[PBEsol+SOC] Hf2ZrTiN4 in Pmmm, No. 47: near-Fermi-level density of states (DOS, window half-width ≈ 0.2 eV) = 0.362 states/eV per atom